Simulation summary

Ba2F2BrI (P4mm, No. 99), neutral point defect H_{i}, 24-atom supercell; r²SCAN (remark: doubtful: two programs disagree under PBEsol); highest spin moment of any atom 0.670 Bohr magnetons
fergusonite YNbO4 (C2/c, No. 15), point defect Re_{Y}, 1 of 8 replaced; r²SCAN (remark: doubtful: two programs disagree under PBEsol); highest spin moment of any atom 1.254 Bohr magnetons
barium strontium ruthenium oxide Ba3SrRu2O9 (P-3m1, No. 164); HSE06; highest spin moment of any atom 2.111 Bohr magnetons
WVS3Se (P3m1, No. 156), neutral point defect Va_{V} (next to 3 S and 3 Se), 36-atom supercell; rVV10; highest spin moment of any atom 0.744 Bohr magnetons
SnSb2Te4 (R-3m, No. 166), vanadium substituting for Sb, 1 of 8 replaced; r²SCAN+rVV10; highest spin moment of any atom 2.530 Bohr magnetons
SrB2MnO6 (R-3, No. 148); EV93; highest spin moment of any atom 2.820 Bohr magnetons
potassium iridium fluoride KIrF6 (R-3m, No. 166); r²SCAN+rVV10; highest spin moment of any atom 1.058 Bohr magnetons
CrAl (Fd-3m); mBEEF; highest spin moment of any atom 3.002 Bohr magnetons
nickel rhodium fluoride NiRhF6 (P312, No. 149); r²SCAN; highest spin moment of any atom 1.809 Bohr magnetons
hematite (Fe2O3); PBEsol (remark: doubtful: the run may have ended in a false, metastable or unconverged electronic or spin state); highest spin moment of any atom 0.893 Bohr magnetons [experiment: ordered moment = 5 μB (α, corundum, for Fe, approximate, neutron diffraction)]
MoSCl3 (P-1, No. 2); mTASK; highest spin moment of any atom 0.990 Bohr magnetons
ilmenite-type ZnSiO3 (R-3, No. 148), point defect W_{Si}, 1 of 8 replaced; PBEsol (remark: doubtful: the result may have an error that comes from the set-up or the analysis); highest spin moment of any atom 0.993 Bohr magnetons